Compound, Symmetry, System, Functional, Result
(100)-oriented Ag2CuInSe4 surface, I-42m, film thickness 7.1 Å, DFT (PBEsol), surface formation energy 0.2 J m⁻²
Ni6Cu3Sn2Sb, P-3m1, "Pd(Ni) (next to 4 Cu, 1 Sb and 3 Sn), 1 of 24 replaced", r2SCAN meta-GGA, N(E) within ~0.4 eV of EF 0.514 states/eV per atom
CoC4N2H4Cl2, -, two-dimensional crystal, TASK, E_vac − E_CBM 4.0 eV
TiNi2ZnAl4, I4/mmm, -, r2SCAN+SOC, N(E) within ~0.4 eV of EF 0.404 states/eV per atom
CaPb2O2Cl2, C2/m, "two-dimensional crystal, 2 monolayers", rVV10, average electron effective mass 0.44 m_0
Ti2Nb8Ge3Si3, P1, "Ti(Si)^{0} (site 1 of 2), 32-atom supercell, elemental reference states", r2SCAN meta-GGA, formation energy 2.5 eV
Hf5Ru4Co, P4/mmm, -, DFT (PBEsol), E_form -0.7 eV atom⁻¹
CsRbTeSe, P3m1, "Sb substituting for Te, 1 in 9", r2SCAN meta-GGA, total spin magnetic moment of the cell 1 Bohr magnetons; largest local spin magnetic moment μ_spin 0.284 Bohr magnetons